gas-phase reaction PHCl2 → PCl2 + H | PBE0-D3(BJ) | r(P-H), leaving ligand, reactant geometry 1.421 Å | overall Wiberg-Mayer bond order between the leaving ligand and the rest of the complex 0.95 | relaxed bond force constant k_relaxed for the bond that dissociates 324 N/m | Q_Bader(L), L = leaving ligand, reactant geometry -0.50 e | bond snapping energy (electronic, unrelaxed fragments) 307 kJ mol⁻¹